DFT results

amorphous SiO2 with 4.1 OH per nm², reaction O-[C5H13O2Si]* + HfCp(NMe2)3 → O-Hf(C5H5)(NMe2)2* + [C5H13O2Si]NMe2 (HfCp(NMe2)3 = (cyclopentadienyl)tris(dimethylamido)hafnium) at a full inhibitor layer of trimethoxy(propyl)silane (bound by Si(nPr)(OMe)3 + H* → SiC5H13O2* + CH4O; 2.8 per nm²), less one molecule per cell,, 1.45 nm² cell, gas at 10 Pa by transition-state theory on optB88-vdW//r2SCAN+rVV10 (remark: not checked against measurements; an unconfirmed saddle; one patch of a glass that a learned potential made; the slab has a lower form; with estimated vibrations) → log10 of the rate constant from the adsorbed state in s⁻¹ at 250 °C -16.0